Simulation summary

crystal & space group & case & method & result & experimental value \\
\hline
Sr2YMn2FeO9 & P3 & - & r²SCAN+U & density 5.70 g/cm³; energy above competing phases 13 meV/atom & - \\
MgAu2S2 & I-42d & - & r²SCAN+rVV10 & density 7.10 g/cm³; energy above competing phases 121 meV/atom; cohesive energy 3.71 eV/atom & - \\
Al4As2Se3 & Cc & - & r²SCAN+rVV10 & density 3.81 g/cm³; energy above competing phases 5 meV/atom; cohesive energy 4.06 eV/atom & - \\
Ca2NiAg & Pmma & - & r2SCAN & density 4.19 g/cm³; energy above competing phases 53 meV/atom; cohesive energy 3.08 eV/atom; states at Fermi level 0.64 per eV per atom & - \\
GaGeSi2N5 & Cm & - & r2SCAN & density 4.90 g/cm³; cohesive energy 5.08 eV/atom & - \\
Al6Ge & Cmcm & - & r2SCAN & density 3.16 g/cm³; energy above competing phases 38 meV/atom; cohesive energy 3.60 eV/atom; states at Fermi level 0.32 per eV per atom & - \\
SiTe3 & P-1 & spin-paired calculation & r²SCAN+rVV10 & density 4.92 g/cm³; cohesive energy 3.08 eV/atom & - \\
Sr3AlWN5 & C2/c & - & r2SCAN & density 5.48 g/cm³; energy above competing phases 44 meV/atom; cohesive energy 5.32 eV/atom & - \\
TiNbNi2 & P3m1 & - & r2SCAN & density 7.84 g/cm³; energy above competing phases 50 meV/atom; cohesive energy 5.39 eV/atom; states at Fermi level 0.82 per eV per atom & - \\
K2Na3B3 & P-3m1 & - & r2SCAN & density 1.07 g/cm³; energy above competing phases 262 meV/atom; cohesive energy 2.73 eV/atom; states at Fermi level 0.43 per eV per atom & - \\
YB2C2 & P4/mbm & - & r2SCAN & density 4.39 g/cm³; cohesive energy 6.88 eV/atom; states at Fermi level 0.182 per eV per atom & - \\
Co2PdBi & P4/nmm & - & r²SCAN+rVV10 & density 10.25 g/cm³; energy above competing phases 322 meV/atom; cohesive energy 4.07 eV/atom; states at Fermi level 0.66 per eV per atom & - \\
D019 ZrNi3 & P63/mmc & - & r2SCAN & density 8.65 g/cm³; energy above competing phases -32 meV/atom; cohesive energy 5.35 eV/atom; states at Fermi level 0.33 per eV per atom & density 8.3 g/cm³ \\
La2NiO5 & Pc & - & r²SCAN+U & density 6.55 g/cm³; energy above competing phases 73 meV/atom; states at Fermi level 0.18 per eV per atom & - \\
Fe2Pd4SeS3 & Cm & no spin & r2SCAN & density 8.06 g/cm³; cohesive energy 3.96 eV/atom; states at Fermi level 0.467 per eV per atom & - \\
BiRhO3 & Fd-3m & - & r2SCAN & density 9.13 g/cm³; energy above competing phases 87 meV/atom; cohesive energy 4.24 eV/atom; states at Fermi level 0.54 per eV per atom & - \\
Hg2CdTe2S & Cmc2_1 & - & r²SCAN+rVV10 & density 7.10 g/cm³; energy above competing phases 56 meV/atom; cohesive energy 2.13 eV/atom & - \\
SrCaO2 & Fd-3m & - & r2SCAN & density 4.29 g/cm³; cohesive energy 5.46 eV/atom & - \\
TlInO4H2 & R-3m & - & r²SCAN+rVV10 & density 7.10 g/cm³; energy above competing phases 72 meV/atom; cohesive energy 3.85 eV/atom & - \\
CuMgAuO2 & P4/mmm & - & r2SCAN & density 8.58 g/cm³; energy above competing phases 248 meV/atom; cohesive energy 4.19 eV/atom; states at Fermi level 0.28 per eV per atom & - \\
YIn3N4 & Pmn2_1 & - & r2SCAN & density 6.59 g/cm³; energy above competing phases 33 meV/atom; cohesive energy 4.34 eV/atom; states at Fermi level 0.01 per eV per atom & - \\
IrZn2Sb & Pnma & - & r²SCAN+rVV10 & density 10.65 g/cm³; energy above competing phases 134 meV/atom; cohesive energy 3.62 eV/atom; states at Fermi level 0.33 per eV per atom & - \\
MoMnCo2B2 & P2_1/m & - & r2SCAN & density 8.24 g/cm³; energy above competing phases 66 meV/atom; cohesive energy 5.43 eV/atom; states at Fermi level 0.44 per eV per atom & - \\
Sr2NiGa5Si & Cmcm & - & r2SCAN & density 5.60 g/cm³; energy above competing phases 63 meV/atom; cohesive energy 3.49 eV/atom; states at Fermi level 0.34 per eV per atom & - \\